Calculated properties

| crystal | system | method | remark | result |
|---|---|---|---|---|
| thermal (non-plasma) ABC-type ALD of Ni on Ni(111) with A = NiCp(NO), B = O₃, C = H₂ | doses: 10 Pa for 2 s then 100 Pa for 10 s then 100 Pa for 10 s, with 5 s purges | a mean-field microkinetic model on r²SCAN+rVV10//rev-vdW-DF2 (worse than guessing on published processes) | this model missed its lab check; the model has no sink for the precursor's carbon, so any that stays limits growth; the window has gaps | lowest temperature of the ALD window (scanned from 50 to 400 °C) 125 °C |
| thermal ALD of tungsten films on W(110) from WF₆, with B₂H₆ as the second reactant | doses: 10 Pa for 2 s then 100 Pa for 10 s, with 5 s purges | a mean-field microkinetic model on r²SCAN+rVV10//rev-vdW-DF2 (worse than guessing on published processes) | this model missed its lab check | lowest temperature of the ALD window (scanned from 50 to 400 °C) 300 °C; highest temperature of the ALD window (scanned from 50 to 400 °C) 400 °C |